Calculated properties

DFT (r2SCAN) run on ZrNbN2 [P-6, #174] finished: phonon-limited resistivity at 300 K = 95.3 μΩ cm
DFT-PBEsol run on Au [Fm-3m, #225] finished: phonon-limited resistivity at 300 K = 2.4 μΩ cm; vs measured: resistivity = 2.2 μΩ cm (fcc, 300 K)
DFT-PBEsol run on ZnZr3 [P6_3/mmc, #194], on the lattice of MgZr3 (remark: doubtful) finished: phonon-limited resistivity at 300 K = 151.8 μΩ cm
DFT (r2SCAN) run on PdMg5 [P-62m, #189] finished: phonon-limited resistivity at 300 K = 6.5 μΩ cm
DFT (r2SCAN) run on Zr2MoAu [Fm-3m, #225] finished: phonon-limited resistivity at 300 K = 20.8 μΩ cm
DFT-PBEsol run on CaRh4P3 [P4/mmm, #123] finished: phonon-limited resistivity at 300 K = 18.1 μΩ cm
DFT-PBEsol run on Sc3AsS2 [P-3m1, #164] finished: phonon-limited resistivity at 300 K = 26.4 μΩ cm
DFT (r2SCAN) run on V6C3N2 [C2/m, #12] finished: phonon-limited resistivity at 300 K = 41.0 μΩ cm